Calculated properties

formula & system & functional & remark & result \\
\hline
solid C15H39N4SbSi3 (SMILES C[Si](C)(C)[N]1CCN2CC[N]([Si](C)(C)C)[Sb]1[N]([Si](C)(C)C)CC2) & molecular crystal, space group R-3, Z = 2 in the primitive cell & PBE0-D4//rev-vdW-DF2 & the same calculation in rev-vdW-DF2 missed its lab check on differences between like compounds & static sublimation energy (no vibrations) 118.9 kJ/mol; sublimation enthalpy at 298 K 115.1 kJ/mol; D4 dispersion part of the static sublimation energy 141.8 kJ/mol \\
solid Mn(C2H12B2N)2 (C2H12B2N has SMILES [BH3-][N+]([BH3-])(C)C) & molecular crystal, space group I-42d, Z = 4 in the primitive cell & r2SCAN-D4//rev-vdW-DF2 & the same calculation in rev-vdW-DF2 missed its lab check on differences between like compounds & static sublimation energy (no vibrations) 87.6 kJ/mol; sublimation enthalpy at 298 K 83.6 kJ/mol; D4 dispersion part of the static sublimation energy 54.7 kJ/mol \\
solid Ca(C5Me5)2(thf)2 & molecular crystal, space group C2/c, 4 formula units per primitive cell, hypothetical packing copied from the Sr analogue & rev-vdW-DF2 & this method missed its lab check on differences between like compounds; this functional's sublimation energies depend on the pseudopotentials & static sublimation energy (no vibrations) 170.6 kJ/mol; sublimation enthalpy at 298 K (estimated as the static energy minus 2RT) 165.6 kJ/mol; energy to separate the crystal into unrelaxed molecules 185.8 kJ/mol; energy change of a free molecule on relaxing from its shape in the crystal -15.3 kJ/mol \\
solid Pd(C11H11N2)(hfac) (C11H11N2 has SMILES Cc1cc(C)c(-c2ccccn2)[n-]1) & molecular crystal, SG P21/c, 4 f.u./primitive cell, disordered structure treated as ordered & PBE0-D4//rev-vdW-DF2 & the same calculation in rev-vdW-DF2 missed its lab check on differences between like compounds & static sublimation energy (no vibrations) 136.4 kJ/mol; sublimation enthalpy at 298 K (estimated as the static energy minus 2RT) 131.5 kJ/mol; D4 dispersion part of the static sublimation energy 156.0 kJ/mol \\
solid Nb(C5H15N2Si)2(NtBu)(NMe2) (C5H15N2Si has SMILES CN(C)[N-][Si](C)(C)C) & hypothetical molecular crystal, P21/c, primitive cell containing 4 f.u., structure prototype: the Ta analog & r2SCAN+rVV10//rev-vdW-DF2 & the same calculation in rev-vdW-DF2 missed its lab check on differences between like compounds & static sublimation energy (no vibrations) 130.5 kJ/mol; sublimation enthalpy at 298 K (estimated as the static energy minus 2RT) 125.6 kJ/mol \\
solid Y(ptac)3(bipy) & hypothetical molecular crystal, P-1, primitive cell containing 2 f.u., structure prototype: the Er analog & PBE0-D4//rev-vdW-DF2 & the same calculation in rev-vdW-DF2 missed its lab check on differences between like compounds & static sublimation energy (no vibrations) 181.6 kJ/mol; sublimation enthalpy at 298 K (estimated as the static energy minus 2RT) 176.7 kJ/mol; D4 dispersion part of the static sublimation energy 186.4 kJ/mol \\
sublimation 1/2 Ti2(C11H17)2F6(s) → TiC11F3H17(g) (C11H17 has SMILES CCc1c(C)c(C)[c-](C)c1C) & molecular crystal, space group P21/c, Z = 8 in the primitive cell & PBE0-D4//rev-vdW-DF2 & the same calculation in rev-vdW-DF2 missed its lab check on differences between like compounds & static sublimation energy (no vibrations) 91.5 kJ/mol; sublimation enthalpy at 298 K (estimated as the static energy minus 2RT) 86.5 kJ/mol \\
solid-state Pb(C4H10NS)2 (C4H10NS ≡ CN(C)CC[S-] in SMILES) & molecular solid, space group P212121, 4 formula units in the primitive cell & PBE0-D4//rev-vdW-DF2 & the same calculation in rev-vdW-DF2 missed its lab check on differences between like compounds & static sublimation energy (no vibrations) 121.6 kJ/mol; sublimation enthalpy at 298 K 118.0 kJ/mol; D4 dispersion part of the static sublimation energy 113.8 kJ/mol \\
solid Zr(C11H20N3)(iPr-guan)(NMe2)2 (C11H20N3 has SMILES CC(C)(C)n1ccn(C(C)(C)C)c1=[N-]) & molecular crystal in P212121, 4 formula units in the primitive cell, hypothetical structure modelled on the Ti analogue & r2SCAN-D4//rev-vdW-DF2 & the same calculation in rev-vdW-DF2 missed its lab check on differences between like compounds & static sublimation energy (no vibrations) 128.7 kJ/mol; sublimation enthalpy at 298 K (estimated as the static energy minus 2RT) 123.7 kJ/mol; D4 dispersion part of the static sublimation energy 94.3 kJ/mol \\
solid Ti(C6H6NO)2(OtBu)2 (C6H6NO has SMILES [O-]Cc1ccccn1) & molecular crystal, space group P21/c, Z = 8 in the primitive cell & rev-vdW-DF2 & this method missed its lab check on differences between like compounds; this functional's sublimation energies depend on the pseudopotentials & static sublimation energy (no vibrations) 148.8 kJ/mol; sublimation enthalpy at 298 K (estimated as the static energy minus 2RT) 143.9 kJ/mol; energy to separate the crystal into unrelaxed molecules 161.8 kJ/mol; energy change of a free molecule on relaxing from its shape in the crystal -12.9 kJ/mol \\
the sublimation 1/2 Ga2(C7H16NO)2(tBu)4(s) → GaC15H34NO(g) (C7H16NO has SMILES CC(C)(C)NCCC[O-]) & molecular crystal, space group C2/c, 4 formula units per primitive cell, an ordered model of a disordered crystal & r2SCAN+rVV10//rev-vdW-DF2 & the same calculation in rev-vdW-DF2 missed its lab check on differences between like compounds & static sublimation energy (no vibrations) 128.2 kJ/mol; sublimation enthalpy at 298 K (estimated as the static energy minus 2RT) 123.2 kJ/mol \\
solid Ga(C19H36N3)Cl2 (C19H36N3 has SMILES CC(C)N(C(=NC1CCCCC1)[N-]C1CCCCC1)C(C)C) & hypothetical molecular crystal, C2/c, primitive cell containing 2 f.u., structure prototype: the Al analog & r2SCAN+rVV10//rev-vdW-DF2 & the same calculation in rev-vdW-DF2 missed its lab check on differences between like compounds & static sublimation energy (no vibrations) 162.5 kJ/mol; sublimation enthalpy at 298 K (estimated as the static energy minus 2RT) 157.6 kJ/mol \\
solid Cr(C8H13O3)3 (C8H13O3 has SMILES CC([O-])=CC(=O)OC(C)(C)C) & hypothetical molecular crystal, P21/c, primitive cell containing 4 f.u., structure prototype: the Fe analog & rev-vdW-DF2 & this method missed its lab check on differences between like compounds; this functional's sublimation energies depend on the pseudopotentials & static sublimation energy (no vibrations) 161.9 kJ/mol; sublimation enthalpy at 298 K (estimated as the static energy minus 2RT) 156.9 kJ/mol; energy to separate the crystal into unrelaxed molecules 174.2 kJ/mol; energy change of a free molecule on relaxing from its shape in the crystal -12.3 kJ/mol \\
solid Ru(C10H18N2P)(C5Me5) (C10H18N2P has SMILES CC(C)(C)c1n[n-]c(C(C)(C)C)p1) & molecular crystal, space group C2/c, Z = 4 in the primitive cell & PBE0-D4//rev-vdW-DF2 & the same calculation in rev-vdW-DF2 missed its lab check on differences between like compounds & static sublimation energy (no vibrations) 108.4 kJ/mol; sublimation enthalpy at 298 K (estimated as the static energy minus 2RT) 103.5 kJ/mol; D4 dispersion part of the static sublimation energy 120.2 kJ/mol \\
sublimation Ag3(C10H10F7N2)3(s) → Ag3(C10H10F7N2)3(g) (C10H10F7N2 has SMILES CC(C)(C)c1cc(C(F)(F)C(F)(F)C(F)(F)F)n[n-]1) & molecular crystal, SG P21/c, 4 f.u./primitive cell, disordered structure treated as ordered & rev-vdW-DF2 & this method missed its lab check on differences between like compounds; this functional's sublimation energies depend on the pseudopotentials & static sublimation energy (no vibrations) 192.5 kJ/mol; sublimation enthalpy at 298 K (estimated as the static energy minus 2RT) 187.5 kJ/mol; energy to separate the crystal into unrelaxed molecules 199.3 kJ/mol; energy change of a free molecule on relaxing from its shape in the crystal -6.8 kJ/mol \\
solid Zr(C9H15N2Si)4 (C9H15N2Si has SMILES Cc1cc[n-]c(=N[Si](C)(C)C)c1) & molecular crystal, space group P-1, 4 formula units per primitive cell & r2SCAN-D4//rev-vdW-DF2 & the same calculation in rev-vdW-DF2 missed its lab check on differences between like compounds & static sublimation energy (no vibrations) 161.8 kJ/mol; sublimation enthalpy at 298 K (estimated as the static energy minus 2RT) 156.9 kJ/mol; D4 dispersion part of the static sublimation energy 128.8 kJ/mol \\
solid Ca(C5Me5)2(C4H10O) (C4H10O has SMILES CCOCC) & molecular crystal, space group P212121, 4 formula units per primitive cell, hypothetical packing copied from the Sr analogue, an ordered model of a disordered crystal & r2SCAN-D4//rev-vdW-DF2 & the same calculation in rev-vdW-DF2 missed its lab check on differences between like compounds & static sublimation energy (no vibrations) 127.5 kJ/mol; sublimation enthalpy at 298 K (estimated as the static energy minus 2RT) 122.5 kJ/mol; D4 dispersion part of the static sublimation energy 81.2 kJ/mol \\
solid Y(thd)3(bipy) & hypothetical molecular crystal, P-1, primitive cell containing 2 f.u., structure prototype: the Dy analog & r2SCAN+rVV10//rev-vdW-DF2 & the same calculation in rev-vdW-DF2 missed its lab check on differences between like compounds & static sublimation energy (no vibrations) 215.3 kJ/mol; sublimation enthalpy at 298 K 211.0 kJ/mol \\
sublimation 1/2 Bi2(Et)4(s) → BiC4H10(g) & molecular crystal, space group P21/c, Z = 2 in the primitive cell & r2SCAN+rVV10//rev-vdW-DF2 & the same calculation in rev-vdW-DF2 missed its lab check on differences between like compounds & static sublimation energy (no vibrations) 135.7 kJ/mol; sublimation enthalpy at 298 K 131.0 kJ/mol \\
solid Fe(C11H11ClSi) (C11H11ClSi has SMILES C[Si](Cl)(c1ccc[cH-]1)c1ccc[cH-]1) & molecular crystal, space group Cc, 2 formula units per primitive cell & rev-vdW-DF2 & this method missed its lab check on differences between like compounds; this functional's sublimation energies depend on the pseudopotentials & static sublimation energy (no vibrations) 99.4 kJ/mol; sublimation enthalpy at 298 K 94.5 kJ/mol; energy to separate the crystal into unrelaxed molecules 100.7 kJ/mol; energy change of a free molecule on relaxing from its shape in the crystal -1.3 kJ/mol \\
the sublimation 1/3 Ga3(CH2SiMe3)6(N3)3(s) → GaC8H22N3Si2(g) (CH2SiMe3 has SMILES C[Si](C)(C)[CH2-]) & molecular crystal, space group P-1, 2 formula units per primitive cell & rev-vdW-DF2 & this method missed its lab check on differences between like compounds; this functional's sublimation energies depend on the pseudopotentials & static sublimation energy (no vibrations) 147.6 kJ/mol; sublimation enthalpy at 298 K (estimated as the static energy minus 2RT) 142.6 kJ/mol \\
solid Co(C9H21Si2)2 (C9H21Si2 has SMILES C[Si](C)(C)C=C[CH-][Si](C)(C)C) & molecular crystal, space group P21/c, Z = 4 in the primitive cell & r2SCAN+rVV10//rev-vdW-DF2 & the same calculation in rev-vdW-DF2 missed its lab check on differences between like compounds & static sublimation energy (no vibrations) 125.1 kJ/mol; sublimation enthalpy at 298 K (estimated as the static energy minus 2RT) 120.1 kJ/mol \\
sublimation Zr2(C7H17N2O)2(OiPr)6(s) → Zr2(C7H17N2O)2(OiPr)6(g) (C7H17N2O has SMILES CN(C)CC([O-])CN(C)C) & molecular crystal, SG C2/c, 4 f.u./primitive cell, disordered structure treated as ordered & r2SCAN-D4//rev-vdW-DF2 & the same calculation in rev-vdW-DF2 missed its lab check on differences between like compounds & static sublimation energy (no vibrations) 163.5 kJ/mol; sublimation enthalpy at 298 K (estimated as the static energy minus 2RT) 158.6 kJ/mol; D4 dispersion part of the static sublimation energy 117.2 kJ/mol \\
solid Ti(C13H21)2H (C13H21 has SMILES Cc1c(C)c(C)[c-](C(C)(C)C)c1C) & molecular crystal, SG P-1, 4 f.u./primitive cell, disordered structure treated as ordered & r2SCAN-D4//rev-vdW-DF2 & the same calculation in rev-vdW-DF2 missed its lab check on differences between like compounds & static sublimation energy (no vibrations) 118.9 kJ/mol; sublimation enthalpy at 298 K (estimated as the static energy minus 2RT) 113.9 kJ/mol; D4 dispersion part of the static sublimation energy 86.7 kJ/mol \\